Within HSE06, NpRb3F7 in Cm is found to have a calculated minimum direct energy gap of 4.26 eV.